First-principles data

Formula & Symmetry & Theory & Result \\
\hline
orthorhombic Sc3HfNi2 & Pmc2_1 & r²SCAN & PDOS(EF) of scandium 3d orbitals per eV per atom of Sc 0.89; PDOS(EF) of hafnium 5d orbitals per eV per atom of Hf 0.87; PDOS(EF) of nickel 3d orbitals per eV per atom of Ni 0.34 \\
monoclinic yttrium molybdate & C2/c & r²SCAN & n(Y 4d) per atom summed over filled states 1.1; centre of gravity of the occupied Y 4d states with respect to the top of the valence band -2.91 eV; n(Mo 4d) per atom summed over filled states 3.4; centre of gravity of the occupied Mo 4d states with respect to the top of the valence band -3.86 eV; n(O 2p) per atom summed over filled states 4.8; centre of gravity of the occupied O 2p states with respect to the top of the valence band -2.08 eV \\